Calculated properties

r2SCAN run on P_Si at the Ti(0001)/4H-SiC(0001) interface, incorporated dose: 3.05x10^14 at/cm2 (remark: the cell has a built-in field; a lone dopant may differ; an idealized interface; this method failed its lab check on Si and Ge) finished: electron injection barrier at the contact = 0.61 eV, Schottky barrier height for holes = 1.99 eV